First-principles data

We ran DFT (r2SCAN) on an interstitial copper atom in monoclinic hafnium oxide (P2₁/c) (total spin moment of 1 μB in the 0 charge state and 0 μB in the -1 charge state) (remark: one charge is never the lowest (negative U); the host also self-traps holes; such energies were too low in their lab check) and found that its vertical emission energy for radiative hole capture at charge state -1 is 2.93 eV.

We ran r2SCAN ΔSCF on r2SCAN+rVV10 geometries on an N atom (in C2H6N; bonded to 2 C, and to 2 Mo of the surface) of the adsorbed product of the step Ti(NMe2)4 → Ti(NMe2)3* + NMe2* on bare (110)-oriented molybdenum surface (0.89 nm⁻² coverage) (remark: its lab check passed, but had no case like this; the product may have lower forms) and found that its N 1s XPS peak position on a Fermi-referenced binding-energy scale calibrated with one measured line is 398.49 eV.